{"compound": "LuPd2Au2", "space_group": "Cmmm", "method": "DFT (r2SCAN)", "compression modulus [GPa]": 145}
{"compound": "Au₂Bi₂CaCu₄MgPd₂", "space_group": "Cm", "method": "DFT (r2SCAN)", "volume [Å^3/atom]": 18}
{"compound": "HfN₂Nb₂O₆Ti", "space_group": "P1̄", "method": "DFT (r2SCAN)", "calculated bandgap energy [eV]": 2.4}
{"compound": "CPTa₂", "space_group": "P6₃/mmc", "system": "spin-orbit: if heavy", "method": "the Boltzmann equation for a metal (r2SCAN, scaled by Ziman's formula, with PBEsol's spin-orbit correction)", "phonon-limited resistivity at 77 K from the Ziman formula (r2SCAN, including any spin-orbit correction) [uOhm cm]": 2.39}
{"compound": "HfNi₃Zr₅", "space_group": "Fmmm", "method": "r2SCAN, from the Fermi surface", "mean intraband plasma frequency [eV]": 2.51}
{"compound": "Hf₃N₄Zr", "space_group": "P6₃/mmc", "method": "DFT (r2SCAN)", "volume [Å^3/atom]": 12}
{"compound": "CsI₆Pa", "space_group": "R3̄m", "method": "DFT (r2SCAN)", "electronic contribution to the dielectric constant": 4.15}
{"compound": "BrI₅Nb₂", "space_group": "Pmmn", "method": "r2SCAN+rVV10", "volume [Å^3/atom]": 35}